formula & symmetry & method & result \\
\hline
Cu7Ge3 & C2/m & DFT-r2SCAN & volume-normalised absorption cross-section of a small spherical particle in water over 400–700 nm 17 μm²/μm³; volume-normalised absorption cross-section of a small spherical particle in water over 700–1350 nm 2.4 μm²/μm³ \\
hexagonal Sc4InC2As & #187 & DFT-r2SCAN & partial DOS of Sc 3d states at EF per eV and Sc atom 0.30; partial DOS of In 5s states at EF per eV and In atom 0.069; partial DOS of In 5p states at EF per eV and In atom 0.68; partial DOS of C 2p states at EF per eV and C atom 0.036; partial DOS of As 4s states at EF per eV and As atom 0.007; partial DOS of As 4p states at EF per eV and As atom 0.52 \\